Computed values

## La₈PtAu₂ (C2/m), (110) slab, 5.0 Å slab
r2SCAN results
average nearest-neighbour interatomic distance: 2.960 Å
film thickness (nucleus to nucleus): 4.211 Å
shortest interatomic distance d_min: 2.786 Å

## RhCo4Al5 (P4/mmm), (101) surface, 11.2 Å film
r2SCAN results
average nearest-neighbour interatomic distance: 2.442 Å
film thickness (nucleus to nucleus): 10.66 Å
shortest interatomic distance d_min: 2.377 Å